PbDy₂N (P6₃/mmc, hexagonal) by r2SCAN, with independent particles -> film's extinction coefficient k at 365 nm 2.10, film's refractive index n at 365 nm 1.83